{"formula": "Hf3NiH4", "sg": "P4/mmm", "xc": "r²SCAN", "highest zone-centre vibrational wavenumber excluding the longitudinal-optical (LO) shift [1/cm]": 1350, "minimum optical vibrational frequency [1/cm]": 75, "vibrational frequency of hydrogen moving in phase with its own copies [1/cm]": 1208}
{"formula": "Zr2ONCl2", "sg": "R3m", "xc": "r2SCAN+rVV10", "calculated density [g cm⁻³]": 4.52, "formation energy ΔE_cp relative to the most competing phases [meV atom⁻¹]": 71, "cohesive energy of the solid [eV atom⁻¹]": 6.17, "density of states at the Fermi energy [per eV per atom]": 0.33}
{"formula": "CaIn3", "sg": "Pm-3m", "xc": "r²SCAN", "line resistivity at 8 nm linewidth and 300 K (square cross-section, r2SCAN) [micro-ohm cm]": 23.8}
{"formula": "CsAgZnTe2", "sg": "P21/c", "xc": "r2SCAN+rVV10", "volume [Å3/atom]": 30.8}
{"formula": "InTeI", "sg": "P3m1", "xc": "a fit to the RPA's screening (on r2SCAN's bands)", "screening wave vector [Å⁻¹]": 1.11}
{"formula": "LaIrAs", "sg": "P213", "xc": "r2SCAN+rVV10", "calculated density [g cm⁻³]": 10.00, "formation energy ΔE_cp relative to the most competing phases [meV atom⁻¹]": 132, "cohesive energy of the solid [eV atom⁻¹]": 6.05, "density of states at the Fermi energy [per eV per atom]": 0.34}
{"formula": "Ru2VGa", "sg": "Fm-3m", "xc": "phonons alone in r2SCAN, at 300 K", "300 K mean free path of conduction electrons [nm]": 19.3}
{"formula": "NaAcPo2", "sg": "P-3m1", "xc": "HSE06", "volume [Å3/atom]": 40.1}
{"formula": "Cs3Pb2F7", "sg": "Cmc21", "xc": "r2SCAN, of the electrons alone, at long wavelengths", "refractive index": 1.613, "optical birefringence": 0.024}
{"formula": "YbCu2Si2", "sg": "I4/mmm", "xc": "r²SCAN", "ρ_ph(300 K) along the best-conducting direction (r2SCAN) [micro-ohm cm]": 7.30, "resistivity ratio of the least conductive to the most conductive direction at the r2SCAN level": 1.24, "electrical resistivity due to phonon scattering at 77 K, calculated with Ziman's formula and the r2SCAN functional [micro-ohm cm]": 1.16, "temperature coefficient of the phonon-limited resistivity at 300 K in r2SCAN [% per K]": 0.385, "τ_Drude (300 K, r2SCAN) [fs]": 26.1, "plasma energy ħω_p (r2SCAN) [eV]": 4.73}
{"formula": "MgZrPt", "sg": "F-43m", "case": "wavelength: 633, thickness: 10", "xc": "PBEsol", "chroma C*": 21, "solar absorptance of a flat surface [%]": 48, "luminous transmittance T_lum at a film thickness of 10 nm [%]": 19, "width of the spectral range with hyperbolic behavior [eV]": 0.00}
{"formula": "SnGeSe3", "sg": "Cmc21", "xc": "r2SCAN, of the electrons alone, at long wavelengths", "optical birefringence": 0.377, "refractive index": 2.885}
{"formula": "Tm2S3 (dithulium trisulfide)", "sg": "P21/m", "xc": "Boltzmann equation in r2SCAN", "off-diagonal fraction κ_OD/κ_L at 300 K (BTE, r2SCAN) [%]": 7, "mean κ_lat at T = 300 K obtained by solving the phonon Boltzmann equation with r2SCAN force constants [W/m-K]": 2.83, "lattice thermal conductivity anisotropy κ_max/κ_min at 300 K (r2SCAN)": 2.1, "smallest principal value of the lattice thermal conductivity tensor at 300 K calculated with the r²SCAN functional [W/m-K]": 1.88, "average frequency-normalised phonon broadening at 300 K at the r2SCAN level [%]": 1.9}
{"formula": "MnP-type rhodium monosilicide", "observed": "density = 8.071 g/cm³ (MnP type, X-ray density)", "xc": "r2SCAN+rVV10", "calculated density [g cm⁻³]": 8.02, "formation energy ΔE_cp relative to the most competing phases [meV atom⁻¹]": -54, "cohesive energy of the solid [eV atom⁻¹]": 6.17, "density of states at the Fermi energy [per eV per atom]": 0.26}
{"formula": "Bi2SnSe4", "sg": "R3m", "xc": "r2SCAN+rVV10", "calculated E_gap [eV]": 0.07}
{"formula": "Cu2ZnSiS4", "sg": "Pmn21", "xc": "r²SCAN", "electronic dielectric permittivity ε_el (r2SCAN meta-GGA)": 6.70}